{"compound": "monoclinic HfO2", "system": "indium–nitrogen defect pair (In(Hf)–N(O)), charge +1, spin 1/2, on the O site with 3 Hf at a mean 2.08 Å, about C1 symmetry, nucleus: O with 3 Hf at 2.05 to 2.11 Å, 2.7 Å from the atom with the most spin", "method": "DD-PBE0 on HSE06 geometries", "a_iso(¹⁷O) [MHz]": -9.17, "A_dip(¹⁷O) (A∥ = A_iso + 2A_dip) [MHz]": -5.05, "¹⁷O quadrupole coupling constant [MHz]": -0.94, "Voronoi spin population of the atom [electrons]": 0.028}